1. stibnite Sb2S3 [Pnma], interstitial Zn: HSE06 distance from the Zn atom to its nearest neighbour, S (charge +2) 2.31 Å, distance from the Zn atom to its nearest neighbour, S (charge 0) 2.30 Å